{"formula": "BiCu3Pd4", "sg": "P4/mmm", "xc": "r²SCAN", "absorption of a small sphere in water (400 to 700 nm) [μm²/μm³]": 19, "absorption of a small sphere in water (700 to 1350 nm) [μm²/μm³]": 4.5}
{"formula": "AlGaPtRu", "sg": "F-43m", "xc": "r²SCAN", "absorption of a small sphere in water (400 to 700 nm) [μm²/μm³]": 17, "absorption of a small sphere in water (700 to 1350 nm) [μm²/μm³]": 6.8}
{"formula": "PtMgSi", "sg": "Pnma", "xc": "r²SCAN", "absorption of a small sphere in water (400 to 700 nm) [μm²/μm³]": 22, "absorption of a small sphere in water (700 to 1350 nm) [μm²/μm³]": 4.9}
{"formula": "Sr3Au3Sn2", "sg": "Cmcm", "xc": "r²SCAN", "absorption of a small sphere in water (400 to 700 nm) [μm²/μm³]": 23, "absorption of a small sphere in water (700 to 1350 nm) [μm²/μm³]": 7.5}
{"formula": "ThFe2Ge2", "sg": "I4/mmm", "xc": "r²SCAN", "absorption of a small sphere in water (400 to 700 nm) [μm²/μm³]": 15, "absorption of a small sphere in water (700 to 1350 nm) [μm²/μm³]": 5.1}
{"formula": "Sr2MgZn4Ge3", "sg": "P-4m2", "xc": "r²SCAN", "absorption of a small sphere in water (400 to 700 nm) [μm²/μm³]": 11, "absorption of a small sphere in water (700 to 1350 nm) [μm²/μm³]": 5.7}
{"formula": "Ir3ZrB2", "sg": "P6/mmm", "xc": "r²SCAN", "absorption of a small sphere in water (400 to 700 nm) [μm²/μm³]": 12, "absorption of a small sphere in water (700 to 1350 nm) [μm²/μm³]": 3.9}
{"formula": "Ir2Zr7Te2", "sg": "Imm2", "xc": "r²SCAN", "absorption of a small sphere in water (400 to 700 nm) [μm²/μm³]": 15, "absorption of a small sphere in water (700 to 1350 nm) [μm²/μm³]": 5.2}
{"formula": "W2ScLaC3", "sg": "Cm", "xc": "r²SCAN", "absorption of a small sphere in water (400 to 700 nm) [μm²/μm³]": 16, "absorption of a small sphere in water (700 to 1350 nm) [μm²/μm³]": 5.8}
{"formula": "YLa4Te5", "sg": "I4/mmm", "xc": "r2SCAN+rVV10", "absorption of a small sphere in water (400 to 700 nm) [μm²/μm³]": 20, "absorption of a small sphere in water (700 to 1350 nm) [μm²/μm³]": 23}
{"formula": "La2Au3Sn6", "sg": "I4mm", "xc": "r²SCAN", "absorption of a small sphere in water (400 to 700 nm) [μm²/μm³]": 15, "absorption of a small sphere in water (700 to 1350 nm) [μm²/μm³]": 4.7}
{"formula": "ordered Ta0.5Nb0.5W", "sg": "P4/mmm", "xc": "r²SCAN", "absorption of a small sphere in water (400 to 700 nm) [μm²/μm³]": 13, "absorption of a small sphere in water (700 to 1350 nm) [μm²/μm³]": 4.3}
{"formula": "filled skutterudite Pt4ThGe12", "xc": "r²SCAN", "absorption of a small sphere in water (400 to 700 nm) [μm²/μm³]": 9.9, "absorption of a small sphere in water (700 to 1350 nm) [μm²/μm³]": 6.3}
{"formula": "Sc3Ni2RuGa3", "sg": "P-62m", "xc": "r²SCAN", "absorption of a small sphere in water (400 to 700 nm) [μm²/μm³]": 13, "absorption of a small sphere in water (700 to 1350 nm) [μm²/μm³]": 7.0}
{"formula": "HfMgY2N", "sg": "P4/mmm", "xc": "r²SCAN", "absorption of a small sphere in water (400 to 700 nm) [μm²/μm³]": 17, "absorption of a small sphere in water (700 to 1350 nm) [μm²/μm³]": 6.4}
{"formula": "PdCa2P", "sg": "P21/m", "xc": "r²SCAN", "absorption of a small sphere in water (400 to 700 nm) [μm²/μm³]": 17, "absorption of a small sphere in water (700 to 1350 nm) [μm²/μm³]": 4.6}
{"formula": "Au6Ca2Ge", "sg": "Fm-3m", "xc": "r²SCAN", "absorption of a small sphere in water (400 to 700 nm) [μm²/μm³]": 25, "absorption of a small sphere in water (700 to 1350 nm) [μm²/μm³]": 4.3}
{"formula": "Pd8P2Te", "sg": "C2/m", "xc": "r²SCAN", "absorption of a small sphere in water (400 to 700 nm) [μm²/μm³]": 19, "absorption of a small sphere in water (700 to 1350 nm) [μm²/μm³]": 5.2}
{"formula": "GaZn5Mg6", "sg": "Cmmm", "xc": "r²SCAN", "absorption of a small sphere in water (400 to 700 nm) [μm²/μm³]": 9.1, "absorption of a small sphere in water (700 to 1350 nm) [μm²/μm³]": 0.82}
{"formula": "Sn4RuBa", "sg": "I4/mcm", "xc": "r²SCAN", "absorption of a small sphere in water (400 to 700 nm) [μm²/μm³]": 10, "absorption of a small sphere in water (700 to 1350 nm) [μm²/μm³]": 6.6}
{"formula": "Au4CuMg2La", "sg": "R-3m", "xc": "r²SCAN", "absorption of a small sphere in water (400 to 700 nm) [μm²/μm³]": 20, "absorption of a small sphere in water (700 to 1350 nm) [μm²/μm³]": 3.7}
{"formula": "Al9Pd2La", "sg": "I41/amd", "xc": "r²SCAN", "absorption of a small sphere in water (400 to 700 nm) [μm²/μm³]": 12, "absorption of a small sphere in water (700 to 1350 nm) [μm²/μm³]": 3.1}
{"formula": "CaRu2SiC", "sg": "Cmcm", "xc": "r²SCAN", "absorption of a small sphere in water (400 to 700 nm) [μm²/μm³]": 17, "absorption of a small sphere in water (700 to 1350 nm) [μm²/μm³]": 7.3}
{"formula": "AgAuBi", "sg": "F-43m", "xc": "r²SCAN", "absorption of a small sphere in water (400 to 700 nm) [μm²/μm³]": 10, "absorption of a small sphere in water (700 to 1350 nm) [μm²/μm³]": 11}
{"formula": "Al2Hf2Sc", "sg": "P4/mbm", "xc": "r²SCAN", "absorption of a small sphere in water (400 to 700 nm) [μm²/μm³]": 19, "absorption of a small sphere in water (700 to 1350 nm) [μm²/μm³]": 6.3}
{"formula": "InPd2Zr2", "sg": "P42/mnm", "xc": "r²SCAN", "absorption of a small sphere in water (400 to 700 nm) [μm²/μm³]": 14, "absorption of a small sphere in water (700 to 1350 nm) [μm²/μm³]": 4.7}
{"formula": "IrCaSiN", "sg": "P4/nmm", "xc": "r²SCAN", "absorption of a small sphere in water (400 to 700 nm) [μm²/μm³]": 19, "absorption of a small sphere in water (700 to 1350 nm) [μm²/μm³]": 6.1}
{"formula": "Bi2NbZr8", "sg": "C2/m", "xc": "r²SCAN", "absorption of a small sphere in water (400 to 700 nm) [μm²/μm³]": 13, "absorption of a small sphere in water (700 to 1350 nm) [μm²/μm³]": 4.2}
{"formula": "MoPd2Ag", "sg": "P4/mmm", "xc": "r²SCAN", "absorption of a small sphere in water (400 to 700 nm) [μm²/μm³]": 12, "absorption of a small sphere in water (700 to 1350 nm) [μm²/μm³]": 4.2}
{"formula": "VTiC", "sg": "P3m1", "xc": "r²SCAN", "absorption of a small sphere in water (400 to 700 nm) [μm²/μm³]": 11, "absorption of a small sphere in water (700 to 1350 nm) [μm²/μm³]": 4.8}
{"formula": "La2CaN", "sg": "P-3m1", "xc": "r2SCAN+rVV10", "absorption of a small sphere in water (400 to 700 nm) [μm²/μm³]": 41, "absorption of a small sphere in water (700 to 1350 nm) [μm²/μm³]": 7.2}
{"formula": "La6SbSe5", "sg": "C2/m", "xc": "r2SCAN+rVV10", "absorption of a small sphere in water (400 to 700 nm) [μm²/μm³]": 18, "absorption of a small sphere in water (700 to 1350 nm) [μm²/μm³]": 27}